First-principles data

TiIrPtFe (Pmmm); PBEsol; magnetic moment 0.48 μ_B/atom